r²SCAN+rVV10//rev-vdW-DF2 run on the reaction HMe-amd* → Me-amd* + H* on Ni/Si-terminated NiSi(010) (axes b < a < c), HMe-amd: N,N'-dimethylacetamidine, Me-amd: N,N'-dimethylacetamidinate (remark: the same calculation in rev-vdW-DF2 missed its lab check) finished: transition-state energy relative to the adsorbed reactant = 0.96 eV, transition-state energy referenced to the vapor-phase reactant = -1.75 eV